{"formula": "gaseous Mn(CF3)(CO)4", "case": "name: tetracarbonyl(trifluoromethyl)manganese", "xc": "ωB97M-V//ωB97X-D3(BJ)", "change in the anion's energy on relaxing from the neutral's geometry [eV]": -0.81}